With GGA-PBEsol, we obtain for the coincidence interface of Al(111) with Al2-terminated α-Al2O3(0001) (lattices matched 3:1 by surface cells, in-plane rotation 30°, Al2O3 lattice strained to fit by 2.8% and 2.8%) (remark: not checked against measurements; an idealized interface; the interface's composition is only metastable) a W_sep, cleavage plane in Al behind its interfacial layer of 1.80 J m⁻².
With RPBE, we obtain for the coincidence interface of Al(111) with Ti(0001) (13:12 coincidence cell, rotation angle 16.1°, Ti strained by 0.2% and 0.2%) (remark: not checked against measurements; an idealized interface; a lower structure may exist; the misfit has moved into the conductor) a W_sep, cleavage plane in Al behind its interfacial layer of 1.66 J m⁻².
With GGA-PBEsol, we obtain for the coherent interface of Al(111) with Ti-terminated TiN(111) (lattices matched 1:1 by surface cells, in-plane rotation 0°, TiN lattice strained to fit by -5.6% and -5.6%) (remark: not checked against measurements; an idealized interface; the partner is strained, as a thick film wouldn't be) a W_sep, cleavage plane in Al behind its interfacial layer of 2.06 J m⁻².